Simulation summary

Si(100)-(2×1), with one H on each dimer atom, after replacing 0.8 H per nm² by Cl, 1.18 nm² cell; r²SCAN+rVV10 (remark: this method missed its lab check on level shifts); VBM position of the slab on the absolute vacuum scale -5.42 eV; conduction band minimum of the slab relative to vacuum -3.99 eV
the gas-phase dissociation GeClI2 → GeI2 + Cl; B2GP-PLYP-D3(BJ)//ωB97X-D3(BJ) (remark: not checked against measurements); bond dissociation energy at 0 K 2.19 eV
bare Mo(110) slab, reaction Hhfac → hfac* + H* (by O-H scission; Hhfac = hexafluoroacetylacetone (enol)), 1.12 nm² cell; r²SCAN+rVV10; d$_{TS}$(O–H) of the bond cleaved in the reaction 1.26 Å; lower bound on the saddle-point imaginary frequency 1446 1/cm
β-Si$_3$N$_4$(0001) surface bearing 6.0 NH$_2$ and 6.0 NH per nm², with adsorbed COS, coverage 0.67 per nm², intact; r²SCAN+rVV10; surface distortion energy 0.01 eV; E$_{def}$(adsorbate) 0.00 eV; interaction energy of the deformed adsorbate and surface -0.28 eV; nonlocal dispersion contribution to the adsorption energy -0.17 eV; adsorption ΔZPE 0.01 eV; maximum harmonic frequency of the adsorbate 2096 1/cm
gas-phase reaction AlMeCl2(py) → AlMeCl2 + pyridine, py: pyridine; a collision-limit estimate on CCSD(T)//PBE0-D3(BJ) (remark: not checked against measurements); upper bound on log10(k∞/s⁻¹) at 200 °C 2.3; upper bound on log10(k∞/s⁻¹) at 300 °C 5.1; upper bound on log10(k∞/s⁻¹) at 400 °C 7.1
Ti at the (10-13)[1-210] symmetric tilt grain boundary of hcp Ru, substituting on the most open Ru site, one solute atom per 0.67 nm²; r2SCAN meta-GGA (remark: this method missed its lab check); segregation energy relative to a substitutional site in bulk Ru (negative = favorable segregation) -0.43 eV
the reaction CNC(CH2)NC* → CH2CNC* + CN* on Co/Si-terminated CoSi(100); optB88-vdW//rev-vdW-DF2 (remark: not checked against measurements); ΔE$_{rxn}$ (species adsorbed separately) -0.10 eV
gaseous CoO(CO)2(NO); ωB97M-V//ωB97X-D3(BJ) (remark: spin-contaminated; a species has a lower, rearranged form); lowest-energy spin multiplicity 3
HfCl4 adsorbed on hydroxylated MgO(111), with 13.1 bridging OH per nm², coverage 1.09 per nm², intact; RPBE-D3//r²SCAN+rVV10 (remark: not checked against measurements); adsorption energy (negative if bound) -2.28 eV
the gas-phase dissociative ionization e⁻ + Co(CO)3(NO) → Co(CO)2(NO) + CO⁺ + 2 e⁻; ωB97M-V//ωB97X-D3(BJ) (remark: not checked against measurements; spin-contaminated); thermochemical threshold at 0 K 15.42 eV
Ta(NH$_2$)Br on N-terminated ε-TaN(10-11); rev-vdW-DF2 (remark: this method missed its lab check); formation energy w.r.t. Ta(s) + HBr(g) + NH$_3$(g) + H$_2$(g) -3.31 eV
gas-phase reaction WF6 + SiH3OH → W(OSiH3)F5 + HF, second reactant: a molecular model of a lone silanol, in its smallest model; surface modeled: silica; CCSD(T)//ωB97X-D3(BJ) (remark: not checked against measurements); reaction enthalpy ΔH$_r$ (298 K) -22.8 kJ/mol
reaction ZrBr3* → ZrBr2* + Br* on Si-terminated ZrSi2(021) (axes c < a < b); rev-vdW-DF2 (remark: this method missed its lab check); forward barrier E$_a$,fwd, referenced to the adsorbed reactant 0.67 eV
amorphous Al$_2$O$_3$ surface at a coverage of 7.2 OH per nm², N atom (bonded to 2 H and C, and to Al of the surface) of intact adsorbed aniline, coverage 0.90 per nm²; r²SCAN+rVV10 (remark: one small patch, and a learned potential made the glass; the surface is metastable, as it has a lower form); N-H bond distance 1.02 Å; N-C bond distance 1.44 Å; length of the N-Al bond to the substrate 2.11 Å; height relative to the topmost heavy atom of the surface before adsorption 0.0 Å
the gas-phase reaction Al(OMe)3 + H2O → Al(OH)(OMe)2 + MeOH; transition-state theory on ωB97M-V//PBE0-D3(BJ) (remark: not checked against measurements; the saddle lies below the separated products; the reactants first form a complex; the barrier from the reactants' complex may be much higher; at the collision or kT/h limit); log10(k$_{obs}$/s⁻¹) under pseudo-first-order conditions, 100 Pa co-reactant, 400 °C 6.9
La-doped tetragonal (P42/nmc) ZrO$_2$ with La on 6.25% of cation sites and compensating vacancies on 1.56% of O sites, clamped to the polar phase's (111) plane at -1% biaxial strain, in its own lowest orientation, one quasi-random Zr30La2O63 cell; r²SCAN+rVV10; average Bader charge per La atom 2.15 e; average Bader charge per Zr atom 2.69 e; average Bader charge per O atom -1.35 e